DFT results

r²SCAN run on tetragonal Dy₅Zn₃ intermetallic (space group No. 123), (103) surface plane finished: surface energy per unit area = 1.14 J/m²
r²SCAN+rVV10 run on tetragonal Pt₂SeS (space group No. 115) finished: enthalpy of formation = -0.41 eV/atom
r²SCAN+U run on α-Co₂P₂O₇ finished: net magnetic moment μ = 0.00 μ_B/atom
r²SCAN run on tetragonal LiAlS₂ (lithium aluminum sulfide) (space group No. 122) finished: lowest antisite pair formation energy = 1.88 eV
r²SCAN run on hexagonal Ca₂Au₆Ge₃ (calcium gold germanide) (space group No. 189), (202̄1) surface plane finished: surface energy per unit area = 0.79 J/m²
r²SCAN (on a learned potential's structures, which DFT didn't relax again where its forces were small, with any size correction from that potential's own relaxations) run on triclinic Li₂Mn₃O₇ (lithium manganese oxide) (space group No. 2) (remark: here with no correction for the supercell's size) finished: migration energy for vacancy-mediated O diffusion along the most favorable pathway = 1.96 eV
r²SCAN run on Pt3B (space group P6/mmm), (10-10) surface finished: work function φ = 4.95 eV
the study of a defect in DD-RSH-CAM (with r²SCAN's lattice and size correction) run on HoTaO4 (space group C2/c), O vacancy (remark: 4f levels left out) finished: DD-RSH-CAM acceptor transition level of the defect relative to the valence band maximum = 5.93 eV, deepest defect level from the nearest band edge (DD-RSH-CAM) = 2.79 eV, anion vacancy donor level below the conduction band minimum (DD-RSH-CAM) = 2.39 eV
r²SCAN run on orthorhombic Hf₂CuGe₄ (hafnium copper germanide) (space group No. 63), (171) surface plane finished: E_ads(F) from r2SCAN = -2.06 eV
r²SCAN+rVV10 run on rhombohedral YBi₃O₆ (yttrium bismuth oxide) (space group No. 148) finished: net magnetic moment μ = 0.00 μ_B/atom
vdW-DF-cx run on rock-salt SrO finished: crystallographic density Dx = 5.08 g/cm3, energy above the convex hull of competing phases = -805 meV atom⁻¹ [experimental value: density = 5.1 g/cm³ (rock-salt)]
r²SCAN+rVV10 run on BaHgSe2 (space group Pmc21), (011) surface finished: surface energy per unit area = 0.60 J/m²
r²SCAN+rVV10 run on rhombohedral CsMg₄P₃ (cesium magnesium phosphide) (space group No. 166), (0001) surface plane, against: water finished: IE (semilocal DFT) = 1.45 eV, EA (semi-local DFT) = -0.01 eV
r²SCAN+rVV10 run on BiIn3S6 (space group P21/m), (30-1) surface finished: surface energy per unit area = 0.44 J/m²
r²SCAN run on hexagonal KAg₂ intermetallic (space group No. 194) finished: bulk modulus B = 38 GPa
r²SCAN+U run on (011)-oriented triclinic Cu₂MnAs₂O₈ surface (space group No. 2) finished: VBM depth below vacuum = 6.74 eV
r²SCAN run on Fe4Zn5 (space group I4/mmm) finished: atomic volume = 12.8 Å³ per atom
r²SCAN+rVV10 run on cubic Lu₂IrIn intermetallic (space group No. 225) finished: net magnetic moment μ = 0.00 μ_B/atom
r²SCAN run on wolframite-type NbScO₄, interstitial Cu atom finished: binding energy for single-Cu insertion = -3.63 eV, effective volume of one added copper atom = 10.2 Å^3, Cu-induced change in net cell magnetic moment (one atom added) = 1 μ_B
r²SCAN+rVV10 run on cubic LiMgGa₂ intermetallic (space group No. 216) finished: atomic volume = 17.2 Å³ per atom
r²SCAN+rVV10 run on tetragonal La₂Rh₄SnSb₃ (lanthanum rhodium tin antimonide) (space group No. 115) finished: atomic volume = 21.5 Å³ per atom
r²SCAN run on orthorhombic LiAlTiO₄ (lithium aluminum titanium oxide) (space group No. 74) finished: crystallographic density Dx = 3.55 g/cm3, energy above the convex hull of competing phases = 39 meV atom⁻¹, E_coh per atom = 6.12 eV/atom
r²SCAN run on cubic Ca₆Sn₂O (calcium tin oxide) (space group No. 225) finished: crystallographic density Dx = 3.45 g/cm3, energy above the convex hull of competing phases = 30 meV atom⁻¹, E_coh per atom = 3.66 eV/atom
the study of a defect (r²SCAN, along one configuration coordinate) run on cubic In₂O₃, Co-for-In substitution finished: full width at half maximum of the defect emission at 300 K = 0.42 eV, Huang-Rhys factor of the defect = 8.2
r²SCAN run on trigonal NaPd₂S₃ (sodium palladium sulfide) (space group No. 164) finished: crystallographic density Dx = 4.50 g/cm3, energy above the convex hull of competing phases = 25 meV atom⁻¹, E_coh per atom = 3.66 eV/atom
r²SCAN run on Ba2Sr5Ca5 (space group C2/m) finished: atomic volume = 52.3 Å³ per atom
r²SCAN run on trigonal HfNdSbO₆ (space group No. 149) (remark: without LO-TO splitting) finished: top zone-centre optical mode = 669 cm-1
r²SCAN+rVV10 run on rhombohedral MgTiN₂ (magnesium titanium nitride) (space group No. 166), (101̄4) surface plane finished: EA (semi-local DFT) = 3.62 eV, IE (semilocal DFT) = 4.24 eV
r²SCAN run on tetragonal Nb₂WB₂ (niobium tungsten boride) (space group No. 127), (211) surface plane finished: work function φ = 4.15 eV
r²SCAN run on trigonal ZrTaN (zirconium tantalum nitride) (space group No. 156) finished: bulk modulus B = 230 GPa
the study of doping limits (r²SCAN, against HSE06's band edges) run on rhombohedral MgCd₄O₅ (magnesium cadmium oxide) (space group No. 166) finished: p-type doping limit above the VBM = 0.64 eV, n-type pinning energy below the CBM = -1.66 eV
r²SCAN+rVV10 run on double perovskite CaSr₂TeO₆ finished: enthalpy of formation = -2.69 eV/atom